DFT results

## Co3CuAl2 (P4mm), +3% biaxial strain in the (001) plane, other dimensions held
OFR2 results
magnetization M: 0.46 μB per atom

## Sr₂Fe₂OS₂Cl₂ (I4/mmm, #139), +2% uniaxial strain along [001], other dimensions held
DFT-r2SCAN results
magnetization M: 0.89 μB per atom

## Mg₂MnI₆ (C2/m, #12)
DFT-HSE06 results
magnetization M: 0.56 μB per atom

## Fe₃CoNi (Cmcm, #63)
DFT-HSE06 results
remark: doubtful: it relaxed to a cell whose proportions differ from the given one's by over 8%
magnetization M: 2.37 μB per atom